Calculations on intermetallic LiTiPt2 (Fm-3m, #225) with DFT (r2SCAN) yield a magnetic moment of 0.00 μB per atom.